[DFT-LDA] TiS [P-6m2], oxygen on the sulfur site, substituted fraction x = 1/18: D(E) averaged from about 0.4 eV below to about 0.4 eV above E_F = 0.365 states/eV per atom
[optB86b-vdW] MoB [C2/c], Mg substituting for Mo, 1 in 14: D(E) averaged from about 0.4 eV below to about 0.4 eV above E_F = 0.421 states/eV per atom
[HSE06 hybrid DFT] W7Mo [Im-3m]: D(E) averaged from about 0.4 eV below to about 0.4 eV above E_F = 0.335 states/eV per atom
[HSE06 hybrid DFT] Y6Ta12ON23 [Cm]: D(E) averaged from about 0.4 eV below to about 0.4 eV above E_F = 0.137 states/eV per atom
[HSE03] TaCu2Al [P4/mmm], neutral aluminum on the copper site, 32-atom supercell: D(E) averaged from about 0.4 eV below to about 0.4 eV above E_F = 0.362 states/eV per atom
[TASK] Hf4NiAl [I422]: D(E) averaged from about 0.4 eV below to about 0.4 eV above E_F = 0.941 states/eV per atom
[GGA-PBEsol] Ta3Nb2TiC6 [P-1], B substituting for C (next to 2 Nb, 3 Ta and 1 Ti), 1 in 12: D(E) averaged from about 0.4 eV below to about 0.4 eV above E_F = 0.335 states/eV per atom
[DFT-LDA] Sr3Rh4Bi4 [I-42m], copper on the rhodium site, substituted fraction x = 1/12: D(E) averaged from about 0.4 eV below to about 0.4 eV above E_F = 0.760 states/eV per atom, net spin magnetization integrated over the cell = 0.005 μ_B, maximum local spin moment = 0.001 μ_B
[DFT-LDA] Cr3Si-type Nb3Al: D(E) averaged from about 0.4 eV below to about 0.4 eV above E_F = 1.261 states/eV per atom
[HSE06 hybrid DFT] Sc6P2S3O [P-1], Sb substituting for P, 1 in 6: D(E) averaged from about 0.4 eV below to about 0.4 eV above E_F = 0.297 states/eV per atom
[r2SCAN meta-GGA] CrGaAl2 [I4/mmm], cobalt on the chromium site, substituted fraction x = 1/8: D(E) averaged from about 0.4 eV below to about 0.4 eV above E_F = 0.269 states/eV per atom, spin polarization near the Fermi level = 5.09 %, net spin magnetization integrated over the cell = 1.159 μ_B, maximum local spin moment = 2.946 μ_B
[SOGGA] TaFe [Pm-3m]: D(E) averaged from about 0.4 eV below to about 0.4 eV above E_F = 0.821 states/eV per atom, spin polarization near the Fermi level = 56.82 %, maximum local spin moment = 1.139 μ_B
[WC] SrMgSi4 [P6/mmm]: D(E) averaged from about 0.4 eV below to about 0.4 eV above E_F = 0.442 states/eV per atom
[vdW-DF3-opt1] Zr2Nb2C3 [R3m], neutral carbon self-interstitial, 28-atom supercell: D(E) averaged from about 0.4 eV below to about 0.4 eV above E_F = 0.402 states/eV per atom
[r2SCAN meta-GGA] TaNbWMo [F-43m]: D(E) averaged from about 0.4 eV below to about 0.4 eV above E_F = 0.736 states/eV per atom
[MS0] Mn2Fe2Co3Ni9 [Pmm2]: D(E) averaged from about 0.4 eV below to about 0.4 eV above E_F = 0.461 states/eV per atom, spin polarization near the Fermi level = -19.76 %, maximum local spin moment = 3.556 μ_B
[r²SCAN+SOC] Sc5Sb3S [P-31m], phosphorus on the sulfur site, substituted fraction x = 1/6: D(E) averaged from about 0.4 eV below to about 0.4 eV above E_F = 0.683 states/eV per atom
[HSE06 hybrid DFT] NiAl4 [I4/mmm], neutral nickel vacancy, 45-atom supercell (remark: doubtful): D(E) averaged from about 0.4 eV below to about 0.4 eV above E_F = 0.315 states/eV per atom
[HSE06 hybrid DFT] Ti12AgZn3 [P4/mmm]: D(E) averaged from about 0.4 eV below to about 0.4 eV above E_F = 0.889 states/eV per atom
[HSE06 hybrid DFT] MgAl11N8As4 [P3m1], dopants far apart: D(E) averaged from about 0.4 eV below to about 0.4 eV above E_F = 0.059 states/eV per atom
[r2SCAN meta-GGA] Ca2AgGa3Al4 [P-4m2], neutral calcium self-interstitial, 30-atom supercell: D(E) averaged from about 0.4 eV below to about 0.4 eV above E_F = 0.266 states/eV per atom
[HSE06 hybrid DFT] Y6AuAg5 [P2/m], zinc on the gold site, substituted fraction x = 1/4: D(E) averaged from about 0.4 eV below to about 0.4 eV above E_F = 0.542 states/eV per atom
[r2SCAN meta-GGA] Ba2Mg6Ga3 [P31m]: D(E) averaged from about 0.4 eV below to about 0.4 eV above E_F = 0.630 states/eV per atom
[LDA (VWN)] MgPd3In3 [R-3m]: D(E) averaged from about 0.4 eV below to about 0.4 eV above E_F = 0.409 states/eV per atom
[HSE06 hybrid DFT] VWN2 [P3m1]: D(E) averaged from about 0.4 eV below to about 0.4 eV above E_F = 0.340 states/eV per atom
[HSE06 hybrid DFT] RuPb8 [P-62m]: D(E) averaged from about 0.4 eV below to about 0.4 eV above E_F = 0.425 states/eV per atom
[r2SCAN meta-GGA] MnCo2Ge [Fm-3m], As substituting for Mn, 25% As: D(E) averaged from about 0.4 eV below to about 0.4 eV above E_F = 0.311 states/eV per atom, spin polarization near the Fermi level = 57.40 %, net spin magnetization integrated over the cell = 18.13 μ_B, maximum local spin moment = 3.448 μ_B
[GGA-PBEsol] ZrRhAl2 [P4/mmm], neutral Al vacancy, 32-atom cell: D(E) averaged from about 0.4 eV below to about 0.4 eV above E_F = 0.607 states/eV per atom
[HSE06 hybrid DFT] TiTaWMo [F-43m], rhenium on the molybdenum site, substituted fraction x = 1/8: D(E) averaged from about 0.4 eV below to about 0.4 eV above E_F = 0.935 states/eV per atom
[DFT-LDA] MoVSe4 [P-6m2], neutral vanadium on the molybdenum site, 24-atom supercell: D(E) averaged from about 0.4 eV below to about 0.4 eV above E_F = 0.456 states/eV per atom, spin polarization near the Fermi level = -10.12 %, net spin magnetization integrated over the cell = 3.533 μ_B, maximum local spin moment = 1.133 μ_B
[r2SCAN meta-GGA] δ′-NbN [P63/mmc], lanthanum on the niobium site, substituted fraction x = 1/18: D(E) averaged from about 0.4 eV below to about 0.4 eV above E_F = 0.259 states/eV per atom
[r2SCAN meta-GGA] ScAgZn2 [Fm-3m], Lu substituting for Sc, 1 in 8: D(E) averaged from about 0.4 eV below to about 0.4 eV above E_F = 0.353 states/eV per atom